Calculated properties

HSE06 on r²SCAN geometries gives Be-doped InGaZnO4 (R3m, 11.1% of Zn sites substituted, 1.4×10²¹ cm⁻³) (Ga/Zn layer-ordered crystal, periodic neutral dopants, pristine r2SCAN cell, no SOC) (remark: not checked against measurements) a conduction-band velocity normalised to the undoped value, after correction for supercell folding, at the energy to which one electron per dopant would fill the band of 0.99, a spectral weight of the unfolded conduction band at the level corresponding to one electron per dopant of 98 %, a Be character of the conduction band at the Fermi level corresponding to one electron per dopant of 0.4 % and a host CB weight on the substitution site before doping (at E_F for one electron per dopant) of 0.9 %.

r²SCAN on HSE06 geometries predicts that V_Ti in anatase (titania) (charge -1, spin 1/2, about Cs symmetry, nucleus: O with 2 Ti at 1.79 to 1.82 Å, 2.62 Å from the atom with the most spin, mean of 2 alike) (remark: this charge is never the stable one; the state is in doubt) has a quadrupolar coupling constant χ of oxygen-17 of -0.92 MHz and a N↑ − N↓ in the atom's Voronoi cell of 0.010 electrons.

PBE0-D3(BJ)//ωB97X-D3(BJ) gives the gas-phase dissociative ionization e⁻ + SnMeI → SnMe⁺ + I + 2 e⁻ (remark: not checked against measurements) a 0 K thermochemical limit for the reaction of 9.63 eV.

HSE06 on r²SCAN geometries predicts that an O atom (bonded to 1 In and 3 Zn at 1.93 to 2.21 Å) in amorphous In-Zn mixed oxide with a molar In-to-Zn ratio of 1:3 (melt-quench model no. 3, without defects) (remark: such values missed their lab check; a learned potential made the glass) has a NQCC C_Q for ¹⁷O of 2.43 MHz.

PBEsol ΔSCF on r²SCAN geometries predicts that the Au_Si–Al_Si pair in silicon (charge -2, atom: Si with 3 Si at 2.32 to 2.36 Å and 1 Au at 2.36 Å, 2.4 Å from the defect) (remark: such values missed their lab check; one k-point can split like atoms by about 0.3 eV; the frozen core may make Si's shifts 10 to 20% too large) has a change in silicon 2p binding energy from its perfect-crystal value of -1.03 eV.

RPBE//rev-vdW-DF2 predicts that the reaction Ru(acac)2(CO)2* → Ru(CH3C(O)CHC(CH2)O)(acac)(CO)2* + H* on Ru(0001) precovered with 1.3 acac per nm² (1.59 nm² cell, acac: acetylacetonate) (remark: the barrier may be too high, as the path starts above the reactants' lowest state; any barrier to entering the layer is left out) has an E_TS relative to the gas-phase reactant of 1.15 eV.

GGA-PBEsol predicts that TiO2 (rutile) ((101) film strained 25% of the way to the lattice of WO2, space group P1, the ideal rutile cell's axes) (remark: the same calculation in r2SCAN+rVV10 missed its lab check; its symmetry isn't settled; r2SCAN+rVV10 missed a lab check of how strain shifts anatase's soft mode; undoped rutile TiO2 comes out much too soft) has a frequency of the soft mode polarized along a of 82 cm-1, a soft-mode frequency along the b axis of 99 cm-1, a soft phonon frequency for polarization along c of 82 cm-1, a soft-mode dielectric strength normalised to the sum over all polar phonons (E ∥ a) of 0.20, a soft-mode fraction of the ionic dielectric constant along b of 0.29 and a proportion of the ionic dielectric response along c arising from the soft phonon of 0.83.

r²SCAN-D4/SMD//B3LYP-D4 gives Ge cluster model GeF3-GeH3 undergoing Ge-Ge oxidation by peroxyacetic acid in water (3 additional explicit water molecules, 1 M etchant, stepwise oxidation) (remark: this method missed its lab check) a free energy of the pre-reaction complex with respect to the isolated reactants at 25 °C of 24.2 kJ/mol, a free energy of the first transition state (Ge–O bond formation, Ge–Ge bond breaking and hydrogen transfer) with respect to the isolated reactants at 25 °C of 35.6 kJ/mol, a Gibbs energy of the first intermediate relative to the separated reactants (with the bond broken and nothing in its place, 25 °C) of 16.6 kJ/mol, a relative Gibbs free energy of intermediate 2 at 25 °C (bond broken and not replaced, separated reactants = 0) of 17.4 kJ/mol, a Gibbs energy of the third intermediate relative to the separated reactants (with the bond broken and nothing in its place, 25 °C) of 18.3 kJ/mol and a Gibbs energy of the fourth transition state relative to the separated reactants (Ge-O forms, Ge-O breaks, O-O breaks and H transfer, 25 °C) of 43.6 kJ/mol.

ωB97M-V//ωB97X-D3(BJ) gives the gas-phase dissociation Ga(NHMe)3 → Ga(NHMe)2 + NHMe (remark: not checked against measurements) a bond dissociation energy at 0 K of 3.49 eV.

BEEF-vdW on rescaled rev-vdW-DF2 geometries predicts that the atomic H adsorbate on the Rh(111) slab (most favorable site, 1.8 H atoms nm⁻²) (remark: the same calculation in rev-vdW-DF2 missed its lab check on pure metals) has an adsorption energy of H relative to ½ H2(g) (negative = exothermic) of -0.32 eV.

transition-state theory on ωB97M-V//r²SCAN+rVV10 predicts that the reaction O-H* + Ru(EtCp)2 → O-Ru(EtCp)* + EtCpH (Ru(EtCp)2 = bis(ethylcyclopentadienyl)ruthenium) at a full inhibitor layer of hexamethyldisilazane (bound by SiMe3(NHSiMe3) + H* → SiC3H9* + SiC3H11N; 0.7 per nm²) on SiOCH model surface of methylated a-SiO2 (2.8 Si-CH3/nm², 1.4 OH/nm²) (at a gas pressure of 10 Pa, in a 1.45 nm² simulation cell) (remark: not checked against measurements; one patch of a glass that a learned potential made; the slab may have a lower form; with estimated vibrations) has a common logarithm of the net per-site reaction rate in s⁻¹ at 150 °C, competition from other reactions ignored of -25.5, a common logarithm of the net per-site reaction rate in s⁻¹ at 250 °C, competition from other reactions ignored of -19.9 and a common logarithm of the net per-site reaction rate in s⁻¹ at 350 °C, competition from other reactions ignored of -16.6.

RPBE predicts that a single W adatom on clean TiC(100) (unreacted with the surface) (remark: the same calculation in r2SCAN+rVV10 missed its lab check) has an energy released on adsorbing a free atom from vacuum (positive if exothermic) of 4.59 eV.

transition-state theory on HSE06-D3(BJ)//r²SCAN+rVV10 gives the reaction HfCl4 → HfCl3* + Cl* at a full inhibitor layer of trimethoxy(propyl)silane (bound by Si(nPr)(OMe)3 + H* → SiC5H13O2* + CH4O; 2.5 per nm²) on a-HfO2 slab with 6.7 surface OH per nm² (at a gas pressure of 10 Pa, in a 1.19 nm² simulation cell) (remark: not checked against measurements; from a constrained structure, not a true saddle; in the adsorbed product the ligand only bridges to the surface; one patch of a glass that a learned potential made; the top may be a constrained point on the way into the layer; with estimated vibrations) a log10 of the backward rate constant (s⁻¹) at 250 °C of 4.9.

HSE06 ΔSCF on r²SCAN geometries gives Sn_Si in sinoite (disilicon dinitride oxide) (charge 0, atom: Si with 1 O at 1.62 Å and 3 N at 1.72 to 1.73 Å, 3.2 Å from the defect) (remark: such values missed their lab check; the frozen core may make Si's shifts 10 to 20% too large) a change in silicon 2p binding energy from its perfect-crystal value of -0.27 eV.

B2GP-PLYP-D3(BJ)//ωB97X-D3(BJ) gives the electron-attachment-induced fragmentation of vapor-phase TaH2F2 into TaHF2⁻ and neutral H (remark: not checked against measurements) a 0 K thermochemical limit for the reaction of 2.15 eV.

r²SCAN + Boltzmann transport with a constant mean free path predicts that δ-AuSn (P63/mmc) (r2SCAN structure) (remark: not checked against measurements) has a transverse ordinary magnetoresistance Δρ/ρ_0 (three-axis mean, B × mean free path = 100 T·nm) of 0.80 %, a transverse ordinary magnetoresistance Δρ/ρ_0 (three-axis mean, B × mean free path = 1000 T·nm) of 29 %, a longitudinal orbital magnetoresistance Δρ/ρ at Bℓ = 100 T nm, averaged over three axes of 0.40 % and a longitudinal orbital magnetoresistance Δρ/ρ at Bℓ = 1000 T nm, averaged over three axes of 13 %.